Simulation summary

Calculations on an O atom (bonded to 2 In and 2 Zn; 3.40 Å from the defect) at an O vacancy (charge 0; the missing O was bonded to 4 Zn; nearest metals Zn at 1.6 Å, Zn at 1.7 Å, Zn at 1.8 Å, Zn at 2.0 Å and Zn at 3.4 Å) in non-crystalline In-Zn oxide of metal composition In:Zn = 1:5 with HSE06 on r2SCAN geometries (remark: such values missed their lab check; a learned potential made the glass) yield an oxygen-17 quadrupolar coupling C_Q of 2.08 MHz. Calculations on an O atom (bonded to 2 Ga and 1 Zn; 3.97 Å from the defect) at an O vacancy holding one H (charge -1; as H on metal; the missing O was bonded to 2 Ga and 1 Zn; nearest metals Ga at 1.7 Å, Zn at 2.0 Å, Ga at 2.5 Å, Zn at 3.0 Å and Ga at 3.1 Å) in non-crystalline Ga-Zn oxide of metal composition Ga:Zn = 2:1 with LAK on r2SCAN geometries (remark: such values missed their lab check; a learned potential made the glass; metals trap two of the electrons) yield an oxygen-17 quadrupolar coupling C_Q of 5.87 MHz. With r²SCAN, we obtain for an O atom (bonded to 4 In; 2.99 Å from the defect) at an O vacancy (charge +2; the missing O was bonded to 2 In and 1 Ga; nearest metals Ga at 2.1 Å, In at 2.4 Å, In at 2.4 Å, In at 3.5 Å and Ga at 3.7 Å) in amorphous In-Ga-Zn oxide (In:Ga:Zn = 3:2:1) (remark: such values missed their lab check; a learned potential made the glass) an oxygen-17 quadrupolar coupling C_Q of -1.53 MHz and an EFG tensor asymmetry of 0.79. Calculations on an O atom (bonded to 3 Ga at 1.86 to 1.94 Å) (the lower in coupling of 2 such) in non-crystalline In-Ga oxide of metal composition In:Ga = 1:5 (defect-free, quenched sample 7) with r²SCAN (remark: such values missed their lab check; a learned potential made the glass) yield an oxygen-17 quadrupolar coupling C_Q of 5.15 MHz and an EFG tensor asymmetry of 0.27. With LAK on r2SCAN geometries, we obtain for an O atom (bonded to 2 In and 1 Ga; to 3 In and 1 Ga without the defect; 2.87 Å from the defect) at an O vacancy with one H 4.6 Å away (charge +1; as H on metal; the missing O was bonded to 1 In and 3 Zn; the metals nearest to the vacant site are Zn at 1.9 Å, Zn at 2.3 Å, In at 2.6 Å, Zn at 2.9 Å and Ga at 3.2 Å) in InGaZnO₄ quenched into the amorphous state at 270 K ps⁻¹ (remark: such values missed their lab check; a learned potential made the glass; includes a lasting rearrangement of the glass) an oxygen-17 quadrupolar coupling C_Q of 5.06 MHz. With r²SCAN, we obtain for an O atom (bonded to 3 In and 1 Zn; 3.71 Å from the defect) at an O vacancy (charge 0; the missing O was bonded to 3 In and 1 Zn; nearest metals In at 1.7 Å, In at 2.2 Å, Zn at 2.3 Å, In at 2.7 Å and Zn at 3.4 Å) in non-crystalline In-Zn oxide of metal composition In:Zn = 2:1 (remark: such values missed their lab check; a learned potential made the glass; it may ionize in a larger cell) an oxygen-17 quadrupolar coupling C_Q of -2.24 MHz and an EFG tensor asymmetry of 0.71. With HSE06 on r2SCAN geometries, we obtain for an O atom (bonded to 4 In; 2.75 Å from the defect) at an O vacancy holding one H (charge +1; as H on metal; the missing O was bonded to 3 In; nearest metals In at 2.1 Å, In at 2.2 Å, In at 2.3 Å, In at 3.1 Å and In at 3.2 Å) in amorphous In2O3 (remark: such values missed their lab check; a learned potential made the glass) an oxygen-17 quadrupolar coupling C_Q of -2.45 MHz. Calculations on an O atom (of a hydroxyl; neighbours Ga at 1.96 Å (which has 4 O), Ga at 2.23 Å (5 O), In at 2.38 Å (6 O); H at 0.970 Å; 0.97 Å from the defect) at an O vacancy holding two H (charge +2; as one H on metal and a hydroxyl; the missing O was bonded to 3 Ga; nearest metals Ga at 1.8 Å, Ga at 2.3 Å, Ga at 2.7 Å, Ga at 3.0 Å and Ga at 3.0 Å) in non-crystalline In-Ga oxide of metal composition In:Ga = 1:2 with LAK on r2SCAN geometries (remark: such values missed their lab check; a learned potential made the glass; the sign means little, as η is near 1) yield an oxygen-17 quadrupolar coupling C_Q of -6.64 MHz and an EFG tensor asymmetry of 0.82. Calculations on an O atom (bonded to 4 In at 2.15 to 2.58 Å) in amorphous In-Ga oxide (In:Ga = 2:1) (defect-free, quenched sample 6) with r²SCAN (remark: such values missed their lab check; a learned potential made the glass) yield an oxygen-17 quadrupolar coupling C_Q of 3.64 MHz and an EFG tensor asymmetry of 0.43. With HSE06 on r2SCAN geometries, we obtain for an O atom (bonded to 1 In and 2 Ga; 2.74 Å from the defect) at an O vacancy holding one H (charge -1; as H on metal; the missing O was bonded to 1 In and 3 Zn; nearest metals Zn at 2.0 Å, Zn at 2.2 Å, In at 2.2 Å, Zn at 2.4 Å and Zn at 3.2 Å) in amorphous phase of In-Ga-Zn-O with 2:1:3 cation stoichiometry (remark: such values missed their lab check; a learned potential made the glass; it may ionize in a larger cell; metals trap two of the electrons, and in HSE06 such forms are almost never as stable as charge +1) an oxygen-17 quadrupolar coupling C_Q of 5.04 MHz. With LAK on r2SCAN geometries, we obtain for an O atom (bonded to 3 In and 1 Ga; 3.91 Å from the defect) at an O vacancy holding two H (charge +2; as one H on metal and a hydroxyl; the missing O was bonded to 2 In and 2 Ga; nearest metals Ga at 2.0 Å, In at 2.3 Å, Ga at 2.3 Å, In at 3.0 Å and In at 3.3 Å) in non-crystalline In-Ga oxide of metal composition In:Ga = 1:1 (remark: such values missed their lab check; a learned potential made the glass) an oxygen-17 quadrupolar coupling C_Q of -2.42 MHz. Calculations on an O atom (bonded to 3 In and 1 Zn; 3.00 Å from the defect) at an O vacancy (charge 0; the missing O was bonded to 3 In; nearest metals In at 2.0 Å, In at 2.3 Å, In at 2.6 Å, Zn at 3.2 Å and Zn at 3.3 Å) in non-crystalline In-Zn oxide of metal composition In:Zn = 1:1 with r²SCAN (remark: such values missed their lab check; a learned potential made the glass; it may ionize in a larger cell) yield an oxygen-17 quadrupolar coupling C_Q of -2.71 MHz and an EFG tensor asymmetry of 0.48. With r²SCAN, we obtain for an O atom (bonded to 3 In and 1 Zn at 2.07 to 2.48 Å) in amorphous In-Ga-Zn oxide (In:Ga:Zn = 4:1:1) (defect-free, quenched sample 6) (remark: such values missed their lab check; a learned potential made the glass) an oxygen-17 quadrupolar coupling C_Q of -3.36 MHz and an EFG tensor asymmetry of 0.73. Calculations on an O atom (bonded to 3 Ga; 3.26 Å from the defect) at interstitial H (charge -1; as H on metal; nearest metals Ga at 1.6 Å, Ga at 2.3 Å, Ga at 3.0 Å, Ga at 3.1 Å and Ga at 3.2 Å) in amorphous Ga2O3 with LAK on r2SCAN geometries (remark: such values missed their lab check; a learned potential made the glass; usually not the lowest form at this charge) yield an oxygen-17 quadrupolar coupling C_Q of 5.72 MHz. Calculations on an O atom (bonded to 1 In and 2 Ga; 2.74 Å from the defect) at an O vacancy holding one H (charge +1; as H on metal; the missing O was bonded to 3 Ga and 1 Zn; nearest metals Ga at 1.8 Å, Ga at 2.0 Å, Ga at 2.4 Å, Zn at 2.6 Å and Ga at 3.6 Å) in amorphous phase of In-Ga-Zn-O with 1:4:1 cation stoichiometry with HSE06 on r2SCAN geometries (remark: such values missed their lab check; a learned potential made the glass) yield an oxygen-17 quadrupolar coupling C_Q of 3.85 MHz. With LAK on r2SCAN geometries, we obtain for an O atom (bonded to 2 In and 2 Zn; 3.10 Å from the defect) at an O vacancy holding one H (charge +1; as H on metal; the missing O was bonded to 2 In and 2 Zn; nearest metals Zn at 2.0 Å, In at 2.1 Å, In at 2.1 Å, Ga at 3.7 Å and Ga at 3.7 Å) in amorphous phase of In-Ga-Zn-O with 5:1:6 cation stoichiometry (remark: such values missed their lab check; a learned potential made the glass; includes a lasting rearrangement of the glass) an oxygen-17 quadrupolar coupling C_Q of 1.96 MHz. With HSE06 on r2SCAN geometries, we obtain for an O atom (bonded to 1 Ga and 3 Zn; 2.83 Å from the defect) at an O vacancy holding two H (charge +2; as one H on metal and a hydroxyl; the missing O was bonded to 2 Ga and 1 Zn; nearest metals Ga at 1.5 Å, Zn at 2.4 Å, Ga at 2.5 Å, Zn at 3.1 Å and Zn at 3.3 Å) in non-crystalline Ga-Zn oxide of metal composition Ga:Zn = 1:1 (remark: such values missed their lab check; a learned potential made the glass; the sign means little, as η is near 1) an oxygen-17 quadrupolar coupling C_Q of -2.27 MHz. Calculations on an O atom (neighbours Ga at 1.93 Å (which has 3 O), Ga at 1.97 Å (4 O), Zn at 2.10 Å (5 O), In at 2.27 Å (5 O); 2.87 Å from the defect) at an O vacancy (charge 0; the missing O was bonded to 2 Ga and 1 Zn; nearest metals Ga at 1.5 Å, Ga at 1.5 Å, Zn at 2.0 Å, Ga at 2.9 Å and Zn at 3.5 Å) in amorphous phase of In-Ga-Zn-O with 1:3:2 cation stoichiometry with HSE06 on r2SCAN geometries (remark: such values missed their lab check; a learned potential made the glass) yield an oxygen-17 quadrupolar coupling C_Q of 2.55 MHz and an EFG tensor asymmetry of 0.14. Calculations on an O atom (bonded to 2 In and 1 Ga; 2.93 Å from the defect) at an O vacancy holding two H (charge 0; as two H on metals; the missing O was bonded to 1 In and 2 Ga; nearest metals Ga at 2.0 Å, In at 2.1 Å, Ga at 2.5 Å, In at 3.0 Å and Ga at 3.4 Å) in amorphous phase of In-Ga-Zn-O with 2:3:1 cation stoichiometry with r²SCAN (remark: such values missed their lab check; a learned potential made the glass) yield an oxygen-17 quadrupolar coupling C_Q of 4.90 MHz and an EFG tensor asymmetry of 0.50. With LAK on r2SCAN geometries, we obtain for an O atom (bonded to 2 In and 1 Ga; 3.86 Å from the defect) at interstitial H (charge +1; as a hydroxyl; nearest metals In at 2.6 Å, In at 2.6 Å, Zn at 2.7 Å, In at 2.8 Å and In at 3.3 Å) in amorphous phase of In-Ga-Zn-O with 10:1:1 cation stoichiometry (remark: such values missed their lab check; a learned potential made the glass) an oxygen-17 quadrupolar coupling C_Q of 4.37 MHz. Calculations on an O atom (bonded to 1 In and 3 Zn; 3.22 Å from the defect) at an O vacancy (charge +2; the missing O was bonded to 2 In and 2 Zn; nearest metals Zn at 1.7 Å, In at 2.2 Å, In at 2.3 Å, Zn at 2.9 Å and Zn at 3.2 Å) in amorphous In-Zn oxide (In:Zn = 1:2) with HSE06 on r2SCAN geometries (remark: such values missed their lab check; a learned potential made the glass) yield an oxygen-17 quadrupolar coupling C_Q of -2.51 MHz. Calculations on an O atom (bonded to 4 Zn at 2.00 to 2.15 Å) in non-crystalline In-Zn oxide of metal composition In:Zn = 1:3 (defect-free, quenched sample 7) with r²SCAN (remark: such values missed their lab check; a learned potential made the glass) yield an oxygen-17 quadrupolar coupling C_Q of -1.91 MHz and an EFG tensor asymmetry of 0.69. With HSE06 on r2SCAN geometries, we obtain for an O atom (bonded to 2 In and 1 Ga at 1.83 to 2.09 Å) in amorphous phase of In-Ga-Zn-O with 3:1:1 cation stoichiometry (defect-free, quenched sample 7) (remark: such values missed their lab check; a learned potential made the glass) an oxygen-17 quadrupolar coupling C_Q of 5.77 MHz. Calculations on an O atom (bonded to 3 In and 1 Zn; 3.11 Å from the defect) at an O vacancy with one H 2.8 Å away (charge -1; as H on metal; the missing O was bonded to 3 In; the metals nearest to the vacant site are In at 1.5 Å, In at 1.9 Å, In at 2.3 Å, In at 2.8 Å and In at 3.4 Å) in non-crystalline In-Zn oxide of metal composition In:Zn = 5:1 with r²SCAN (remark: such values missed their lab check; a learned potential made the glass; metals trap two of the electrons, and in HSE06 such forms are almost never as stable as charge +1) yield an oxygen-17 quadrupolar coupling C_Q of 5.12 MHz and an EFG tensor asymmetry of 0.25. Calculations on an O atom (bonded to 1 In, 1 Ga and 2 Zn at 1.85 to 2.09 Å) in amorphous phase of In-Ga-Zn-O with 1:1:4 cation stoichiometry (defect-free, quenched sample 6) with r²SCAN (remark: such values missed their lab check; a learned potential made the glass) yield an oxygen-17 quadrupolar coupling C_Q of 2.30 MHz and an EFG tensor asymmetry of 0.53. With LAK on r2SCAN geometries, we obtain for an O atom (bonded to 3 In and 1 Zn; 3.89 Å from the defect) at an O vacancy holding one H (charge -1; as H on metal; the missing O was bonded to 1 In, 1 Ga and 1 Zn; nearest metals Ga at 1.7 Å, In at 2.2 Å, Zn at 2.4 Å, Zn at 3.1 Å and Zn at 3.2 Å) in amorphous In-Ga-Zn oxide (In:Ga:Zn = 1:1:2) (remark: such values missed their lab check; a learned potential made the glass; it may ionize in a larger cell; metals trap two of the electrons, and in HSE06 such forms are almost never as stable as charge +1) an oxygen-17 quadrupolar coupling C_Q of 2.62 MHz. With r²SCAN, we obtain for an O atom (bonded to 1 Ga and 2 Zn; to 1 Ga and 3 Zn without the defect; 2.82 Å from the defect) at an O vacancy holding two H (charge 0; as two H on metals; the missing O was bonded to 1 Ga and 3 Zn; nearest metals Ga at 1.8 Å, Zn at 2.0 Å, Zn at 2.7 Å, Zn at 2.8 Å and Zn at 3.1 Å) in non-crystalline Ga-Zn oxide of metal composition Ga:Zn = 1:5 (remark: such values missed their lab check; a learned potential made the glass) an oxygen-17 quadrupolar coupling C_Q of 2.17 MHz and an EFG tensor asymmetry of 0.71. With LAK on r2SCAN geometries, we obtain for an O atom (bonded to 3 Ga; 2.92 Å from the defect) at an O vacancy (charge +2; the missing O was bonded to 1 In and 3 Ga; nearest metals In at 2.0 Å, Ga at 2.3 Å, Ga at 2.3 Å, Ga at 2.6 Å and Ga at 3.4 Å) in amorphous In-Ga-Zn oxide (In:Ga:Zn = 1:2:1) (remark: such values missed their lab check; a learned potential made the glass; includes a lasting rearrangement of the glass) an oxygen-17 quadrupolar coupling C_Q of 5.55 MHz. Calculations on an O atom (bonded to 2 In and 2 Zn; 3.45 Å from the defect) at interstitial H (charge -1; as a hydroxyl; nearest metals Zn at 2.3 Å, In at 2.6 Å, Ga at 2.8 Å, In at 2.9 Å and Zn at 3.0 Å) in amorphous phase of In-Ga-Zn-O with 5:1:3 cation stoichiometry with HSE06 on r2SCAN geometries (remark: such values missed their lab check; a learned potential made the glass; it may ionize in a larger cell; metals trap two of the electrons, and in HSE06 such forms are almost never as stable as charge +1; the sign means little, as η is near 1) yield an oxygen-17 quadrupolar coupling C_Q of 0.55 MHz. Calculations on an O atom (neighbours Zn at 1.97 Å (which has 4 O), In at 2.05 Å (4 O), In at 2.17 Å (6 O), Zn at 2.44 Å (5 O); 2.22 Å from the defect) at an O vacancy (charge +2; the missing O was bonded to 2 In, 1 Ga and 1 Zn; nearest metals Zn at 2.0 Å, Ga at 2.5 Å, In at 2.6 Å, In at 2.7 Å and Ga at 2.8 Å) in amorphous In-Ga-Zn oxide (In:Ga:Zn = 2:1:2) with HSE06 on r2SCAN geometries (remark: such values missed their lab check; a learned potential made the glass) yield an oxygen-17 quadrupolar coupling C_Q of -3.96 MHz and an EFG tensor asymmetry of 0.77. With LAK on r2SCAN geometries, we obtain for an O atom (bonded to 1 Ga and 3 Zn; 3.25 Å from the defect) at an O vacancy holding one H (charge -1; as H on metal; the missing O was bonded to 4 Zn; nearest metals Zn at 1.7 Å, Zn at 2.0 Å, Zn at 2.3 Å, Zn at 2.7 Å and Zn at 3.3 Å) in amorphous Ga-Zn oxide (Ga:Zn = 1:2) (remark: such values missed their lab check; a learned potential made the glass; it may ionize in a larger cell; metals trap two of the electrons, and in HSE06 such forms are almost never as stable as charge +1; includes a lasting rearrangement of the glass) an oxygen-17 quadrupolar coupling C_Q of -3.21 MHz. With r²SCAN, we obtain for an O atom (bonded to 3 Ga; 3.93 Å from the defect) at interstitial H (charge +1; as a hydroxyl; nearest metals Ga at 2.3 Å, Ga at 2.3 Å, Ga at 2.5 Å, Ga at 3.3 Å and Ga at 3.3 Å) in non-crystalline Ga-Zn oxide of metal composition Ga:Zn = 5:1 (remark: such values missed their lab check; a learned potential made the glass) an oxygen-17 quadrupolar coupling C_Q of 5.54 MHz and an EFG tensor asymmetry of 0.40.